DFT results

Calculations on V_Ge[0] (next to 2 Co and 4 Fe) in monoclinic Fe5CoGe6 (P2/m) (24 atoms per supercell) with DFT (r2SCAN) yield a density of states within about 0.4 eV of the Fermi level of 0.592 states/eV per atom, a spin polarisation near the Fermi level of -16.70 %, a net spin moment of the cell of 24.11 μB and a largest spin moment on one atom of 2.475 μB. Calculations on WTiMo2Se7S (P1) (far pair) with rev-vdW-DF2 yield a density of states within about 0.4 eV of the Fermi level of 0.373 states/eV per atom. With hybrid DFT (HSE06), we obtain for Bi_Ge in tetragonal Y4SiGeS2 (I-4m2) (1 of 4 replaced) a density of states within about 0.4 eV of the Fermi level of 0.123 states/eV per atom. With DFT (r2SCAN), we obtain for Zn substituting for Co in Co2In3 (P-3m1) (1 in 12) (remark: doubtful: the cells may differ in a second way, such as a distortion that only some of them made, so their differences needn't come from the stated change) a density of states within about 0.4 eV of the Fermi level of 0.474 states/eV per atom, a spin polarisation near the Fermi level of -42.82 %, a net spin moment of the cell of 11.52 μB and a largest spin moment on one atom of 1.667 μB. Calculations on V_Sc[0] in orthorhombic ScNi4Ga (Cmmm) (36 atoms per supercell) with hybrid DFT (HSE06) yield a density of states within about 0.4 eV of the Fermi level of 0.430 states/eV per atom. With DFT (PBEsol), we obtain for orthorhombic Y2NiPdAs2 (Pmc21) a density of states within about 0.4 eV of the Fermi level of 0.392 states/eV per atom. With DFT (r2SCAN), we obtain for orthorhombic VFeP (Pnma) a density of states within about 0.4 eV of the Fermi level of 0.638 states/eV per atom. With DFT (LDA), we obtain for V_Zr[0] (14-fold site) in hexagonal Zr6CoSn2 (P-62m) (27 atoms per supercell) a density of states within about 0.4 eV of the Fermi level of 1.059 states/eV per atom. With MVS, we obtain for tetragonal Fe6PtPdNi2 (P4mm) a density of states within about 0.4 eV of the Fermi level of 0.704 states/eV per atom, a spin polarisation near the Fermi level of -63.57 % and a largest spin moment on one atom of 3.116 μB. With DFT (LDA), we obtain for tetragonal In4BiSb3 (I4mm) a density of states within about 0.4 eV of the Fermi level of 0.339 states/eV per atom. With hybrid DFT (HSE06), we obtain for Ni_Cr in rhombohedral Mo2CrMn3 (R-3m) (1 of 4 replaced) a density of states within about 0.4 eV of the Fermi level of 0.779 states/eV per atom. Calculations on tetragonal VPtPd6 (P4/mmm) with hybrid DFT (HSE06) yield a density of states within about 0.4 eV of the Fermi level of 0.722 states/eV per atom, a spin polarisation near the Fermi level of 34.27 % and a largest spin moment on one atom of 2.085 μB. With DFT (PBEsol), we obtain for La substituting for W (14-fold site) in W (Pm-3n) (1 in 32) a density of states within about 0.4 eV of the Fermi level of 0.552 states/eV per atom. With HSE12, we obtain for tetragonal Ti4Zr2CoRh5 (I4/mmm) a density of states within about 0.4 eV of the Fermi level of 0.347 states/eV per atom, a spin polarisation near the Fermi level of 25.83 % and a largest spin moment on one atom of 1.870 μB. With HISS, we obtain for S_C (site 5 of 8) in rhombohedral TaNbC2 (R3m) (x_S = 12.5%) a density of states within about 0.4 eV of the Fermi level of 0.260 states/eV per atom. Calculations on FeSi-type PtAl with TASK yield a density of states within about 0.4 eV of the Fermi level of 0.206 states/eV per atom. Calculations on Co_Si in tetragonal ZrNi2Si2 (I4/mmm) (1 of 10 replaced) with hybrid DFT (HSE06) yield a density of states within about 0.4 eV of the Fermi level of 0.436 states/eV per atom. Calculations on a neutral Nb vacancy in Ta3Nb2 (I4/mmm) (25-atom cell) with DFT (PBEsol) yield a density of states within about 0.4 eV of the Fermi level of 1.329 states/eV per atom. With BEEF-vdW, we obtain for a neutral Ge interstitial in La3Pt4Ge2 (C2/m) (27-atom cell) a density of states within about 0.4 eV of the Fermi level of 0.563 states/eV per atom. Calculations on tetragonal SrCuScN (P4/nmm) with DFT (r2SCAN) yield a density of states within about 0.4 eV of the Fermi level of 0.346 states/eV per atom. Calculations on triclinic Zr3TiNb2N6 (P1) with DFT (PBEsol) yield a density of states within about 0.4 eV of the Fermi level of 0.373 states/eV per atom. With rVV10, we obtain for Sb_Se (site 1 of 9) in trigonal Hf5Se9Te (P3m1) (1 of 27 replaced) a density of states within about 0.4 eV of the Fermi level of 0.234 states/eV per atom. With hybrid DFT (HSE06), we obtain for Ba3Zn4Ge2 (C2/m) a density of states within about 0.4 eV of the Fermi level of 0.460 states/eV per atom. With DFT (r2SCAN), we obtain for Mn_Fe in rhombohedral Ru2FeAl (R-3m) (1 of 8 replaced) a density of states within about 0.4 eV of the Fermi level of 0.544 states/eV per atom, a spin polarisation near the Fermi level of -1.62 %, a net spin moment of the cell of 0.924 μB and a largest spin moment on one atom of 3.107 μB.